Calculated properties

## tetragonal NiAgAu2 (space group #123)
r²SCAN results
average volume of nickel atoms by Bader partitioning: 10.6 Å³
average volume of silver atoms by Bader partitioning: 15.8 Å³
average volume of gold atoms by Bader partitioning: 18.2 Å³

## BaSb2B2O7 (space group R32)
GW (G0W0@r2SCAN) results
theoretical minimum direct energy gap: 5.10 eV
QP renormalization factor Z_VBM: 0.79
quasiparticle renormalization factor Z at the CBM: 0.82
theoretical band gap with SOC: 4.52 eV
theoretical direct gap Eg,dir with spin-orbit coupling included: 4.98 eV